Simulation summary

Formula, Space group, Case, Theory, Remark, Result
HfSiC2, R3m, "neutral Hf vacancy, 28-atom cell", PBEsol, -, total magnetization of the cell 2 μB; max. atomic spin moment ms 0.230 μB
3R-TaS2, R3m, "nanosheet, 2 layers thick", LDA, -, D(E) averaged from about 0.2 eV below to about 0.2 eV above EF 0.743 states/eV per atom
CaEu, P-6m2, -, r²SCAN, doubtful, D(E) averaged from about 0.2 eV below to about 0.2 eV above EF 0.936 states/eV per atom; electron spin polarization in an energy window around EF 30.28 %
AuInTe2, R3m, -, PBEsol, -, unit cell dimension a 4.545 Å; unit-cell parameter c 21.93 Å
InAl2P3, P3m1, "neutral antisite P on the In sublattice (P_In), -2.4% biaxial strain in the (0001) plane (cubic {111}), 24-atom supercell, referenced to the pure elements", MACE-MPA-0+D3(BJ) (machine-learned potential), -, formation energy 1.11 eV
ordered Hf1.5Ti0.5CN, R3m, "Hf-site Zr (Zr_Hf) (site 1 of 3), 8.33% Zr doping", PBEsol, -, D(E) averaged from about 0.4 eV below to about 0.4 eV above EF 0.264 states/eV per atom
TiSn3S6Se2, Cm, "Cl substituting for Se (next to 2 Sn and 1 Ti), 1 in 4", PBEsol, -, substitution energy -1.26 eV
Al6P5N, P31m, "C substituting for P (site 1 of 2), 1 in 15", r²SCAN, -, substitution energy 2.25 eV